{"compound": "amorphous InGaZnO4", "system": "Zn atom (bonded to 5 O; to 4 O without the defect; 3.77 Å from the defect) at an O vacancy (charge +2; the missing O was bonded to 1 In, 1 Ga and 1 Zn; nearest metals In at 2.1 Å, Ga at 2.3 Å, Zn at 2.4 Å, In at 3.0 Å and In at 3.4 Å)", "method": "LAK on r2SCAN geometries", "remark": "such values missed their lab check; a learned potential made the glass", "C_Q(⁶⁷Zn) [MHz]": 33.4}